DFT results

| Crystal | System | Theory | Remark | Result |
|---|---|---|---|---|
| the reactant complex of the gas-phase oxidative addition Ru(CO)3 + SiH2Cl2 → Ru(SiH2Cl)Cl(CO)3 | singlet | ωB97X-D3(BJ) | - | Si-Cl distance (bond that the reaction breaks) 2.08 Å; Si-Cl Mayer bond order (bond that the reaction breaks) 1.00; Ru-Si distance (bond that the reaction forms) 3.65 Å; Ru-Si Mayer bond order (bond that the reaction forms) 0.00; Ru-Cl distance (bond that the reaction forms) 2.49 Å; Ru-Cl Mayer bond order (bond that the reaction forms) 0.32 |
| adsorbed SiCl2 on bare W(110) | coverage 0.88 per nm², reacted: split into SiCl (on W) and Cl (on W), 1 Si-Cl bond opened | rev-vdW-DF2 | the same calculation in r2SCAN+rVV10 missed its lab check; other products may be lower | reactive adsorption energy from the gas (negative if exothermic) -4.26 eV |